First-principles data

harmonic transition-state theory on r²SCAN+rVV10//rev-vdW-DF2 run on CF₂C(O)CHC(CF)O(ads) → CC(O)CHC(CF₂)O(ads) + F(ads) on Al/Cu-terminated η2-CuAl(001) in the b < c < a axis setting (remark: the same calculation in rev-vdW-DF2 missed its lab check on barriers) finished: log10 of the forward rate constant in s⁻¹ (200 °C) = 8.9, log10 of the forward rate constant in s⁻¹ (300 °C) = 9.6, log10 of the forward rate constant in s⁻¹ (400 °C) = 10.2, log10 of the backward rate constant in s⁻¹ (300 °C, per site at unit coverages) = -13.7
harmonic transition-state theory on r²SCAN+rVV10//rev-vdW-DF2 run on elementary step SiClOCH₃* → CH₃O* + SiCl* over silicon-terminated ZrSi₂(021) indexed with c < a < b (remark: the same calculation in rev-vdW-DF2 missed its lab check on barriers; the barrier may be too low, as DFT didn't follow the whole path) finished: log10 of the forward rate constant in s⁻¹ (200 °C) = 3.8, log10 of the forward rate constant in s⁻¹ (300 °C) = 5.2, log10 of the forward rate constant in s⁻¹ (400 °C) = 6.2, log10 of the backward rate constant in s⁻¹ (300 °C, per site at unit coverages) = -1.0
harmonic transition-state theory on optB88-vdW//rev-vdW-DF2 run on reaction ScCp2Cl* → Sc(cyclo[CCHCHCHCH])CpCl* + H* on Al/Sc-terminated Al3Sc(111) precovered with 10.3 H per nm², slab area 2.03 × 10⁻¹⁴ cm² per cell (remark: the same calculation in rev-vdW-DF2 missed its lab check on clean surfaces' barriers; may be too fast, as any rise to the separated fragments isn't counted) finished: log10 of the forward rate constant in s⁻¹ (200 °C) = 0.7, log10 of the forward rate constant in s⁻¹ (300 °C) = 2.7, log10 of the forward rate constant in s⁻¹ (400 °C) = 4.2
harmonic transition-state theory on r²SCAN+rVV10//rev-vdW-DF2 run on reaction Ni(CH2CHCH2)2* → Ni(CH2CHCH2)* + CH2CHCH2* on Ni-terminated δ-Ni2Si(100) (axes b < a < c) precovered with 13.4 Si per nm², slab area 1.05 × 10⁻¹⁴ cm² per cell (remark: the same calculation in rev-vdW-DF2 missed its lab check on clean surfaces' barriers; the surface itself rearranges; may be too fast, as any rise to the separated fragments isn't counted) finished: log10 of the forward rate constant in s⁻¹ (200 °C) = 7.6, log10 of the forward rate constant in s⁻¹ (300 °C) = 8.5, log10 of the forward rate constant in s⁻¹ (400 °C) = 9.2, log10 of the reaction probability per collision from the gas (300 °C) = 0.0
harmonic transition-state theory on r²SCAN+rVV10//rev-vdW-DF2 run on reaction Ru(acac)2(CO)2* + H* → Ru(acac)(CO)2* + Hacac* on Al-terminated RuAl(100), Hacac: acetylacetone (enol), acac: acetylacetonate (remark: the same calculation in rev-vdW-DF2 missed its lab check on barriers; the barrier may be too low, as DFT didn't follow the whole path; the barrier may be far too high, as the path may not begin at the reactant's lowest pose; only an estimate, as no saddle converged) finished: log10 of the forward rate constant in s⁻¹ (200 °C, per site at unit coverages) = -3.6, log10 of the forward rate constant in s⁻¹ (300 °C, per site at unit coverages) = -0.5, log10 of the forward rate constant in s⁻¹ (400 °C, per site at unit coverages) = 1.8
harmonic transition-state theory on RPBE//rev-vdW-DF2 run on surface reaction CH₃C(CH₃)CH₃_ads → CH₃C(CH₂)CH₃_ads + H_ads on HfN(100), Hf/N termination finished: log10 of the forward rate constant in s⁻¹ (200 °C) = -1.1, log10 of the forward rate constant in s⁻¹ (300 °C) = 1.4, log10 of the forward rate constant in s⁻¹ (400 °C) = 3.2, log10 of the backward rate constant in s⁻¹ (300 °C, per site at unit coverages) = 2.0
harmonic transition-state theory on optB88-vdW//rev-vdW-DF2 run on CH₃OH* → CH₂OH* + H* on Cp-precovered Ru(101̄5) (1.8 Cp/nm²), slab area 1.69 × 10⁻¹⁴ cm² per cell (remark: the same calculation in rev-vdW-DF2 missed its lab check on clean surfaces' barriers; the barrier may be too high, as the path starts above the reactants' lowest state) finished: log10 of the forward rate constant in s⁻¹ (200 °C) = 4.7, log10 of the forward rate constant in s⁻¹ (300 °C) = 5.9, log10 of the forward rate constant in s⁻¹ (400 °C) = 6.8, log10 of the backward rate constant in s⁻¹ (300 °C, per site at unit coverages) = 3.6
harmonic transition-state theory on r²SCAN+rVV10//rev-vdW-DF2 run on surface reaction HCOOH_ads → CHOH_ads + O_ads on Rh(211) with 9.4 × 10¹⁴ cm⁻² of preadsorbed CO, slab area 1.07 × 10⁻¹⁴ cm² per cell (remark: the same calculation in rev-vdW-DF2 missed its lab check on clean surfaces' barriers; the barrier may be too high, as the path starts above the reactants' lowest state; the slab's lower magnetic state isn't used) finished: log10 of the forward rate constant in s⁻¹ (200 °C) = -8.6, log10 of the forward rate constant in s⁻¹ (300 °C) = -5.0, log10 of the forward rate constant in s⁻¹ (400 °C) = -2.5, log10 of the backward rate constant in s⁻¹ (300 °C, per site at unit coverages) = 4.3, log10 of the reaction probability per collision from the gas (300 °C, if the layer doesn't block it) = -13.2